the gas-phase reaction SnH2(NCMe) → SnH2 + MeCN, NCMe: acetonitrile by PBE0-D3(BJ) -> Sn-N distance to the leaving ligand in the reactant 2.346 Å, total Wiberg-Mayer bond order to the leaving ligand 0.42, relaxed force constant of the bond that breaks 58 N/m, Bader charge on the leaving ligand in the reactant 0.02 e, electronic dissociation energy to unrelaxed fragments 70 kJ/mol